r2SCAN+rVV10 gives Tl2UO4 in P-3m1 a computed E_gap of 1.99 eV. r2SCAN+rVV10 predicts that Al4 Na2 O7 in P-31m, trigonal has a formation energy of -3.00 eV/atom.